Computed values

- clean W(110) surface, C atom (bonded to 3 H and C) of intact adsorbed BuNH2, θ = 0.88 nm⁻²: r2SCAN ΔSCF on r2SCAN+rVV10 geometries (remark: not checked against measurements; the hole is probably overscreened in this small cell) core-level C 1s binding-energy shift (relative to C bonded to 3 H and C in gaseous BuNH2, after adding the adsorbate-free surface's work function) -0.77 eV, final-state (screening) part of the C 1s shift (relative to C bonded to 3 H and C in gaseous BuNH2, after adding the adsorbate-free surface's work function) -1.81 eV
- cubic OsSi (space group Pm-3m), freestanding [110]-oriented nanowire, 0.56 nm in diameter,, modeled as a periodic Os<sub>4</sub>Si<sub>4</sub> cell of 8 atoms: r2SCAN (remark: magnetic here, unlike the bulk, perhaps spuriously) average change in bond distances from the unrelaxed bulk cut to the optimized geometry -1.1 %, maximum transverse internuclear separation d<sub>max</sub> in the wire 4.1 angstrom
- HfZrO4 (space group P-1), Co on Zr's site, an ordered alloy: r2SCAN (remark: this charge state isn't settled) Bader charge of the Co atom in charge state 0 1.67 e
- bilayer of GaSe-type Ga2SSe (Se-Ga-Ga-S from the bottom) on GaSe in AbbA CaaC stacking, atomic planes listed from the bottom, A/B/C for anions, layers strained to share one in-plane unit cell: LDA (remark: not checked against measurements) VBM energy with the top-side vacuum level set to zero -5.875 eV, E<sub>C</sub> − E<sub>vac</sub>,top -4.211 eV
- (101) face of α-cristobalite (SiO<sub>2</sub>) bearing 4.9 single silanols (≡Si–OH) per square nanometre, reaction O-WF5* + tBuOH → O-WF4(OtBu)* + HF (co-reactant's ligand exchange; following O-H* + WF6 → O-WF5* + HF; the grafted W is bonded to one O of the surface), slab area 1.63 nm² per cell: HSE06-D3(BJ)//r2SCAN+rVV10 (remark: not checked against measurements) reactant E<sub>ad</sub> (negative for exothermic adsorption) -1.01 eV, net energy change from isolated reactants to isolated products -0.59 eV, energy of the adsorbed products relative to the separated reactants, prior to desorption -0.62 eV, ΔE<sub>des</sub> (gaseous product) 0.03 eV
- ZrN (space group Fm-3m), randomly placed Ti atoms on Zr sites, 2.9 per 100 lattice sites, or 6% of the Zr sites, atoms at rest, averaged over directions: r2SCAN + Kubo-Greenwood on PBEsol geometries residual resistivity ρ<sub>0</sub> 1.3 uOhm cm, residual resistivity per unit defect concentration 0.45 μΩ cm per % of sites
- zinc blende Zn0.67Mg0.33O with Ge on 4.17% of the cation sites and compensating vacancies on 4.17% of the cation sites, stress-free, one quasi-random Zn28Mg16Ge2O48 cell: LDA (remark: not checked against measurements) a-axis length 4.507 angstrom
- atomic H adsorbed on Mo(321) precovered with 1.2 C6H6 per nm², 1.67 nm² cell: rev-vdW-DF2 sum of net atomic Bader charges over the adsorbate -0.47 e, change in surface work function after adsorption 0.04 eV, highest harmonic wavenumber of the adsorbate 1254 cm^-1
- cubic NiAl (space group Pm-3m), silicon–oxygen pair, where silicon replaces aluminum and oxygen is displaced from the center of a vacant nickel site,, CsCl prototype, 108 atoms in the defect-free supercell: r2SCAN (remark: not checked against measurements; may include binding to the vacancy beside O; only an order of magnitude, with no vibrational entropy) log₁₀ K<sub>eq</sub> for the pairing reaction X + Y ⇌ XY at 100 °C (dilute limit, concentrations normalized per host atom) 2.0, log₁₀ K<sub>eq</sub> for the pairing reaction X + Y ⇌ XY at 400 °C (dilute limit, concentrations normalized per host atom) 1.8
- bilayer of GaSe-type GaInTe2 (Te-Ga-In-Te from the bottom) sliding from AbbA BccB to AbbA CaaC stacking, stacking notation starts at the bottom, capitals mark anions: HSE06-D3(BJ) on r2SCAN+rVV10 geometries (remark: not checked against measurements) change in the electrostatic potential offset (upper vacuum plateau minus lower) 70.8 mV, half the magnitude of the change in 2D out-of-plane polarization on switching 0.313 pC/m
- (OH + H)/AlN(10-10) (1 OH per top Al site, 1 H per top N site), etch step *Al + *OH + HF(g) + HF(g) → *Al-F + HF(g) + H2O(g) (HF turning OH into H2O, with a second HF as the proton's relay), supercell cross-section 0.93 nm²: RPBE//r2SCAN+rVV10 (remark: not checked against measurements; the surface is metastable, as it has a lower form) activation energy from the adsorbed state 0.50 eV, transition-state energy relative to the separated reactants -0.24 eV, backward barrier from the surface-bound products 0.23 eV, effective activation energy E<sub>a</sub>,eff (largest rise from any state to any subsequent state, desorption included) 0.50 eV
- gas-phase reaction Al(CH<sub>3</sub>)<sub>2</sub>Cl + HBr → Al(CH<sub>3</sub>)<sub>2</sub>Br + HCl: PBE0-D3(BJ)//ωB97X-D3(BJ) (remark: the same calculation in ωB97M-V missed its lab check on activation energies; the saddle lies below the separated products) singlet TS enthalpy relative to isolated reactants (T = 298 K) -28.5 kJ mol⁻¹
- atomic Al adsorbed on Al/Sc-terminated Al3Sc(111) precovered with 15.3 Al per nm², cell cross-section 2.03 nm^2: optB88-vdW//rev-vdW-DF2 (remark: the same calculation in rev-vdW-DF2 missed its lab check on clean surfaces; an adsorbed state may be short-lived) ΔE<sub>form</sub> vs. Al(s) 0.30 eV
- corundum (Al<sub>2</sub>O<sub>3</sub>), complex of germanium incorporated on the aluminum sublattice and silicon incorporated on the aluminum sublattice (Ge<sub>Al</sub>–Si<sub>Al</sub>), charge -1, spin 1/2, about C3 symmetry, nucleus: Al with 6 O at 1.84 to 2.01 Å, 4.47 Å from the atom with the most spin, mean of 3 alike: HSE06 (remark: this charge is never the stable one) quadrupole coupling constant C<sub>Q</sub>(²⁷Al) 2.51 MHz, η 0.29, site spin magnetisation (Voronoi-cell integration) 0.002 electrons, spin-up minus spin-down s occupation in the atom's PAW sphere 0.001 electrons, p-projected spin magnetization within the atom's PAW sphere 0.001 electrons
- the reaction SiH2Cl2* → SiH2Cl* + Cl* on Si-terminated Mo3Si(110) precovered with 3.0 CO per nm², 1.35 nm² cell: rev-vdW-DF2 (remark: this method missed its lab check on clean surfaces' barriers) reverse E<sub>a</sub> relative to isolated adsorbed products 0.36 eV, TS energy vs. gas-phase reactant -1.14 eV, ΔE<sub>a</sub>,app (covered − clean), with gas-phase reference states 0.11 eV
- CaF<sub>2</sub>(111), ligand transfer F* + HCl → Cl* + HF, which hands Cl to a top Ca atom (originally bonded to 7 F), 1.52 nm^2 surface supercell: HSE06-D3(BJ)//r2SCAN+rVV10 (remark: r2SCAN+rVV10 missed its lab check on barriers; a higher saddle may lie on the way; a more strongly bound state lies off this path) E<sub>a</sub>,overall (largest rise from any state to a later one, incl. desorption) 0.39 eV